Computed values

## Tl2Ba2O5 (Ima2, no. 46), +2.4% (001) biaxial strain, out-of-plane dimension fixed
PBEsol results
remark: without LO-TO splitting
highest zone-center phonon frequency: 510 cm⁻¹

## Y2Cu6B (Fm-3m)
SevenNet-l3i5 (machine-learned potential) results
remark: without LO-TO splitting
highest zone-center phonon frequency: 327 cm⁻¹

## AlZnCuBa (R3m, no. 160)
PET-MAD-S 1.6 (machine-learned potential) results
remark: without LO-TO splitting
highest zone-center phonon frequency: 299 cm⁻¹

## NaAuI2 (P63/mmc)
PBEsol results
remark: without LO-TO splitting
highest zone-center phonon frequency: 212 cm⁻¹